## AgYSn2 (P4/mmm)
GGA-PBEsol results
lowest zone-center optical phonon frequency (negative if imaginary): 66.89 1/cm

## orthorhombic Ta4Nb4SiGe3 (#38)
DFT-LDA results
remark: doubtful: it includes the strain energy of another functional's geometry
ΔHf: -0.4 eV/atom